Compound & Space group & Case & Method & Volume per atom [A^3/atom] \\
\hline
Nb4CN2 & I4/mmm & -0.75% biaxial strain in the (001) plane & DFT-r2SCAN & 12.0 \\